Simulation summary

r²SCAN + SOC predicts that CdSc2S4 thiospinel has a σ/τ at zero doping and T = 900 K of 0.0017 ×10¹⁸ per Ω m s.